{"compound": "amorphous mixed oxide of indium, gallium and zinc in the atomic proportions 1:4:1", "system": "Ga atom (bonded to 5 O; 3.74 Å from the defect) at interstitial H (charge -1; as H on metal; nearest metals Zn at 1.8 Å, In at 1.9 Å, Ga at 2.9 Å, Zn at 2.9 Å and In at 3.1 Å)", "method": "r²SCAN", "remark": "such values missed their lab check; a learned potential made the glass; usually not the lowest form at this charge", "quadrupole coupling C_Q of ⁷¹Ga [MHz]": -12.0, "field-gradient asymmetry η": 0.38}
{"compound": "amorphous In-Ga-O with In:Ga = 1:2", "system": "Ga atom (bonded to 5 O at 1.81 to 2.03 Å), pristine structure from quench run 8", "method": "r²SCAN with semicore states", "remark": "such values missed their lab check; a learned potential made the glass", "quadrupole coupling C_Q of ⁷¹Ga [MHz]": -26.2}
{"compound": "amorphous Ga-Zn-O with Ga:Zn = 5:1", "system": "Ga atom (bonded to 6 O at 1.88 to 2.29 Å), pristine structure from quench run 7", "method": "r²SCAN with semicore states", "remark": "such values missed their lab check; a learned potential made the glass", "quadrupole coupling C_Q of ⁷¹Ga [MHz]": 29.6}
{"compound": "amorphous In-Ga-O with In:Ga = 1:5", "system": "Ga atom (bonded to 4 O at 1.79 to 1.91 Å), pristine structure from quench run 8", "method": "LAK on r²SCAN geometries", "remark": "such values missed their lab check; a learned potential made the glass", "quadrupole coupling C_Q of ⁷¹Ga [MHz]": -20.7}
{"compound": "amorphous mixed oxide of indium, gallium and zinc in the atomic proportions 3:1:1", "system": "Ga atom (neighbours O at 1.83, 1.88 and 1.88 Å; H at 1.63 Å; nearest metal Ga at 3.14 Å; 1.63 Å from the defect) at an O vacancy holding two H (charge 0; as two H on metals; the missing O was bonded to 2 In and 1 Ga; nearest metals In at 1.8 Å, Ga at 2.0 Å, In at 2.9 Å, Zn at 3.1 Å and In at 3.3 Å)", "method": "HSE06 on r²SCAN geometries", "remark": "such values missed their lab check; a learned potential made the glass; includes a lasting rearrangement of the glass", "quadrupole coupling C_Q of ⁷¹Ga [MHz]": 8.8, "field-gradient asymmetry η": 0.81}
{"compound": "amorphous mixed oxide of indium, gallium and zinc in the atomic proportions 1:3:6", "system": "Ga atom (bonded to 4 O at 1.82 to 1.88 Å), pristine structure from quench run 5", "method": "LAK on r²SCAN geometries", "remark": "such values missed their lab check; a learned potential made the glass", "quadrupole coupling C_Q of ⁷¹Ga [MHz]": -12.2}
{"compound": "amorphous Ga2O3", "system": "Ga atom (bonded to 4 O; to 5 O without the defect; 2.28 Å from the defect) at an O vacancy (charge +2; the missing O was bonded to 3 Ga; nearest metals Ga at 1.4 Å, Ga at 2.0 Å, Ga at 2.3 Å, Ga at 2.7 Å and Ga at 3.3 Å)", "method": "r²SCAN", "remark": "such values missed their lab check; a learned potential made the glass", "quadrupole coupling C_Q of ⁷¹Ga [MHz]": -24.0, "field-gradient asymmetry η": 0.61}
{"compound": "amorphous In-Ga-O with In:Ga = 1:1", "system": "Ga atom (bonded to 4 O; 3.77 Å from the defect) at an O vacancy (charge 0; the missing O was bonded to 1 In and 2 Ga; nearest metals In at 1.3 Å, Ga at 1.6 Å, In at 3.5 Å, Ga at 3.5 Å and Ga at 3.5 Å)", "method": "r²SCAN", "remark": "such values missed their lab check; a learned potential made the glass; includes a lasting rearrangement of the glass", "quadrupole coupling C_Q of ⁷¹Ga [MHz]": 9.5, "field-gradient asymmetry η": 0.75}